Q: What does r2SCAN+rVV10 with independent particles and HSE06's gap, where absorption reaches 1 per μm give for Ga$_2$Te$_3$ (Imm2) (remark: by direct transitions alone, 0.34 eV above the indirect gap)?
A: The photon energy at which the absorption coefficient reaches 1 μm⁻¹ is 1.29 eV.

Task: estimate the r2SCAN with independent particles and G0W0's gap, where absorption reaches 1 per μm result for Mg$_6$NbO$_8$ (Cmmm) (remark: by direct transitions alone, 2.19 eV above the indirect gap).
Answer: photon energy at which the absorption coefficient reaches 1 μm⁻¹ 4.80 eV

Q: What does r2SCAN+rVV10 with independent particles and HSE06's gap, where absorption reaches 1 per μm give for Ag2In2Te3S (C2)?
A: The photon energy at which the absorption coefficient reaches 1 μm⁻¹ is 1.18 eV.

Task: estimate the r2SCAN+rVV10 with independent particles and HSE06's gap, where absorption reaches 1 per μm result for Al$_2$Te$_3$ (Imm2) (remark: 0.46 eV above the gap).
Answer: photon energy at which the absorption coefficient reaches 1 μm⁻¹ 2.15 eV

Task: estimate the r2SCAN with independent particles and HSE06's gap, where absorption reaches 1 per μm result for Na$_2$LaTcO$_6$ (P2$_1$) (remark: by direct transitions alone, 0.11 eV above the indirect gap).
Answer: photon energy at which the absorption coefficient reaches 1 μm⁻¹ 2.68 eV

Task: estimate the r2SCAN+rVV10 with independent particles and HSE06's gap, where absorption reaches 1 per μm result for InS (P6$_3$/mmc).
Answer: photon energy at which the absorption coefficient reaches 1 μm⁻¹ 1.71 eV

Task: estimate the r2SCAN with independent particles and r2SCAN's gap, where absorption reaches 1 per μm result for LiCaLuMg13Se15S (R3m) (gap: own, wavelength: 850, thickness: 500) (remark: by direct transitions alone, 3.07 eV above the indirect gap).
Answer: photon energy at which the absorption coefficient reaches 1 μm⁻¹ 3.21 eV

Q: What does r2SCAN+rVV10 with independent particles and HSE06's gap, where absorption reaches 1 per μm give for Cs6Cd6Te11 (P1) (gap: HSE06, wavelength: 589, thickness: 500)?
A: The photon energy at which the absorption coefficient reaches 1 μm⁻¹ is 1.31 eV.

Task: estimate the r2SCAN+rVV10 with independent particles and HSE06's gap, where absorption reaches 1 per μm result for HgCdTe$_2$ (P$\bar{4}$m2).
Answer: photon energy at which the absorption coefficient reaches 1 μm⁻¹ 0.76 eV

Q: What does an independent-particle absorption spectrum (r2SCAN, shifted to HSE06's gap) give for GeSb$_4$Te$_6$I$_2$ (C222$_1$) (remark: by direct transitions alone, 0.14 eV above the indirect gap)?
A: The photon energy at which the absorption coefficient reaches 1 μm⁻¹ is 0.70 eV.

Q: What does r2SCAN with independent particles and HSE06's gap, where absorption reaches 1 per μm give for Ba$_4$BiZr$_2$SbO$_{12}$ (R3) (remark: by direct transitions alone, 0.06 eV above the indirect gap)?
A: The photon energy at which the absorption coefficient reaches 1 μm⁻¹ is 4.24 eV.

Task: estimate the r2SCAN with independent particles and HSE06's gap, where absorption reaches 1 per μm result for ZnAl$_3$ZrN$_5$ (R3m) (gap: HSE06, wavelength: 589, thickness: 500) (remark: by direct transitions alone, 0.74 eV above the indirect gap).
Answer: photon energy at which the absorption coefficient reaches 1 μm⁻¹ 3.86 eV

Q: What does r2SCAN with independent particles and HSE06's gap, where absorption reaches 1 per μm give for Hg$_2$Mo$_2$O$_7$ (P$\bar{1}$) (remark: by direct transitions alone, 0.13 eV above the indirect gap)?
A: The photon energy at which the absorption coefficient reaches 1 μm⁻¹ is 3.18 eV.

Q: What does r2SCAN+U with independent particles and r2SCAN+U's gap, where absorption reaches 1 per μm give for ZrVO3 (R3c) (remark: by direct transitions alone, 0.16 eV above the indirect gap)?
A: The photon energy at which the absorption coefficient reaches 1 μm⁻¹ is 2.18 eV.

Task: estimate the r2SCAN with independent particles and HSE06's gap, where absorption reaches 1 per μm result for Mg$_2$AuAlO$_4$ (P2/m) (remark: by direct transitions alone, 0.76 eV above the indirect gap).
Answer: photon energy at which the absorption coefficient reaches 1 μm⁻¹ 2.93 eV

Task: estimate the an independent-particle absorption spectrum (r2SCAN, shifted to HSE06's gap) result for PrAc$_2$RhO$_7$ (Cmcm) (remark: by direct transitions alone, 0.12 eV above the indirect gap).
Answer: photon energy at which the absorption coefficient reaches 1 μm⁻¹ 1.25 eV

Q: What does r2SCAN with independent particles and HSE06's gap, where absorption reaches 1 per μm give for ZnSn$_3$O$_4$ (Fm$\bar{3}$m) (remark: by direct transitions alone, 0.74 eV above the indirect gap)?
A: The photon energy at which the absorption coefficient reaches 1 μm⁻¹ is 1.89 eV.

Task: estimate the r2SCAN+rVV10 with independent particles and HSE06's gap, where absorption reaches 1 per μm result for Zn2SnS2Cl4 (P-4m2) (gap: HSE06, wavelength: 299, thickness: 500) (remark: by direct transitions alone, 0.26 eV above the indirect gap).
Answer: photon energy at which the absorption coefficient reaches 1 μm⁻¹ 2.99 eV

Task: estimate the r2SCAN with independent particles and r2SCANh's gap, where absorption reaches 1 per μm result for BaSrZr$_2$SeS$_5$ (P2$_1$/m) (gap: own, wavelength: 1550, thickness: 500) (remark: 0.95 eV above the gap).
Answer: photon energy at which the absorption coefficient reaches 1 μm⁻¹ 2.11 eV

Task: estimate the an independent-particle absorption spectrum (r2SCAN+rVV10, shifted to HSE06's gap) result for K$_2$Se$_3$ (Immm) (remark: 0.86 eV above the gap).
Answer: photon energy at which the absorption coefficient reaches 1 μm⁻¹ 2.28 eV

Q: What does r2SCAN+rVV10 with independent particles and HSE06's gap, where absorption reaches 1 per μm give for LiSiB$_6$ (Cmce) (gap: HSE06, wavelength: 350, thickness: 500) (remark: by direct transitions alone, 0.54 eV above the indirect gap)?
A: The photon energy at which the absorption coefficient reaches 1 μm⁻¹ is 2.89 eV.

Q: What does r2SCAN+rVV10 with independent particles and HSE06's gap, where absorption reaches 1 per μm give for Na$_3$Cu$_3$SeS$_2$ (Pmmn)?
A: The photon energy at which the absorption coefficient reaches 1 μm⁻¹ is 1.55 eV.

Q: What does r2SCAN+U with independent particles and r2SCAN+U's gap, where absorption reaches 1 per μm give for CuFeO$_2$ (Pna2$_1$) (remark: 0.30 eV above the gap)?
A: The photon energy at which the absorption coefficient reaches 1 μm⁻¹ is 1.47 eV.

Q: What does r2SCAN with independent particles and G0W0's gap, where absorption reaches 1 per μm give for LiLuMg$_{18}$Se$_{16}$S$_4$ (P3m1) (gap: G0W0, wavelength: 589, thickness: 500) (remark: by direct transitions alone, 3.06 eV above the indirect gap)?
A: The photon energy at which the absorption coefficient reaches 1 μm⁻¹ is 4.66 eV.